Cr₂AgSe₄ (No. 227), ++−− spin pattern; BEEF-vdW; calculated band gap 0.00 eV
Ir₂Co₃PtAl₂ (No. 47); HISS; calculated band gap 0.00 eV